Calculations on C on O's site next to Si on Hf's site in HfZrO4 (Pc) (polar orthorhombic phase, Hf and Zr in alternate (001) planes, charge -1, spin 1/2, on the O site with 2 Hf and 2 Zr at a mean 2.19 Å, about C1 symmetry) with HSE (remark: this charge is never the stable one) yield a net unpaired spin on all carbon atoms combined of 0.70 electrons, a net unpaired spin on all hafnium atoms combined of 0.04 electrons, a net unpaired spin on all oxygen atoms combined of 0.18 electrons, a net unpaired spin on all silicon atoms combined of 0.00 electrons and a net unpaired spin on all zirconium atoms combined of 0.07 electrons.

Calculations on a carbon-for-oxygen substitution adjacent to a silicon-for-hafnium substitution in HfO2 (Pca2_1) (charge state +1, total spin 1/2, O site with CN = 4 (avg. O–Hf 2.18 Å), point group ≈ C1) with PBEsol on HSE06 geometries (remark: the electron may be partly the host's own) yield a net unpaired spin on all carbon atoms combined of 0.66 electrons, a net unpaired spin on all hafnium atoms combined of 0.07 electrons, a net unpaired spin on all oxygen atoms combined of 0.25 electrons and a net unpaired spin on all silicon atoms combined of 0.02 electrons.